Simulation summary

BCdCl2CsO3Zn in R3
functional: PBEsol0
remark: doubtful: it includes the strain energy of another functional's geometry
energy of mixing from CsZn2BO3Cl2 and CsCd2BO3Cl2 in the R32 structure: -1.149 meV/atom